DFT results

compound & symmetry & case & functional & remark & result \\
\hline
platinum dialuminide & Fm-3m, No. 225 & fluorite structure, (001)[110] shear, other stress components relaxed & r²SCAN & past the first instability in r2SCAN & distance between the Al-Al neighbours that the load stretches most (at 10.5% shear strain) 3.101 Å; distance between the Al-Al neighbours that the load stretches most (at 14% shear strain) 3.164 Å; distance between the Al-Al neighbours that the load stretches most (at 17.5% shear strain) 3.234 Å; distance between the Al-Al neighbours that the load stretches most (at 21% shear strain) 3.304 Å; distance between the Al-Al neighbours that the load stretches most (at 24.5% shear strain) 3.372 Å; distance between the Al-Al neighbours that the load stretches most (at 28% shear strain) 3.440 Å \\
NiAl3 & Pnma & cementite-type structure, axes c < a < b, in shear on (010) along [001], other stresses relaxed & r²SCAN & - & distance between the Al-Al neighbours that the load stretches most (at 0% shear strain) 2.866 Å; distance between the Al-Al neighbours that the load stretches most (at 1.4% shear strain) 2.883 Å; distance between the Al-Al neighbours that the load stretches most (at 3.5% shear strain) 2.917 Å; distance between the Al-Al neighbours that the load stretches most (at 7% shear strain) 2.986 Å; distance between the Al-Al neighbours that the load stretches most (at 10.5% shear strain) 3.079 Å; distance between the Al-Al neighbours that the load stretches most (at 14% shear strain) 3.198 Å \\